PBEsol run on amorphous SiO2 surface model (OH coverage = 4.1 nm⁻²), band of the antisymmetric C-H stretch of CH2 bonded to C and N (mixed with the antisymmetric C-H stretch of CH3 bonded to N; one mode per cell) at the reacting site after the step (O)2Hf(NEtMe)2* + H2O → (O)2Hf(NEtMe)(OH)* + HNEtMe (earlier: Hf(NEtMe)4 binds at O-H and loses NEtMe as HNEtMe, then the grafted group loses NEtMe as HNEtMe to another O-H), 1.5 nm² cell (remark: not checked against measurements; one small patch, and a learned potential made the glass; the product may have lower forms) finished: infrared intensity (per cell, field normal to the surface) = 0.4 km/mol